{"formula": "ordered Mg0.5Zn0.5O", "sg": "Cm", "xc": "PBEsol", "mean Zn–neighbor distance (4 nearest neighbors) [angstrom]": 1.983, "mean Mg–neighbor distance (4 nearest neighbors) [angstrom]": 1.969}